Calculated properties

DFT (PBEsol) run on Co7Pd4Ni3 (P3m1, no. 156) finished: unit cell dimension a = 2.573 Å, length of lattice vector c = 28.79 Å